With r2SCANh, we obtain for monoclinic Al3 Cu1 Rb2 Te6 (C2/c, #15) a calculated energy gap of 2.75 eV.